When Au5Pd3Rh (space group #44) is calculated with r2SCAN meta-GGA, the theoretical density is 15.99 g/cm^3, the avg. NN distance r_NN is 2.804 Å, the lattice parameter along the a axis is 3.947 Å, the length of lattice vector b is 8.633 Å, the c lattice constant is 8.577 Å and the mean interatomic distance between palladium and its 12 nearest neighbouring atoms is 2.841 Å. When Ga2SeTe4 (space group #12) is calculated with r2SCAN+D3(BJ), the theoretical density is 5.647 g/cm^3, the avg. NN distance r_NN is 2.631 Å, the lattice parameter along the a axis is 13.35 Å, the length of lattice vector b is 4.071 Å, the c lattice constant is 9.743 Å and the angle β between the conventional lattice vectors a and c is 126.0 degrees. We ran r2SCAN meta-GGA on BiCoSbY6 (space group #174) and found that its theoretical density is 6.220 g/cm^3, its avg. NN distance r_NN is 3.059 Å, its lattice parameter along the a axis is 8.313 Å, its c lattice constant is 4.118 Å, its mean interatomic distance between bismuth and its 9 nearest neighbouring atoms is 3.299 Å and its mean interatomic distance between antimony and its 9 nearest neighbouring atoms is 3.245 Å. When Ag8Sn (space group #139) is calculated with r2SCAN meta-GGA, the theoretical density is 10.09 g/cm^3, the avg. NN distance r_NN is 2.892 Å and the mean interatomic distance between silver and its 12 nearest neighbouring atoms is 2.936 Å.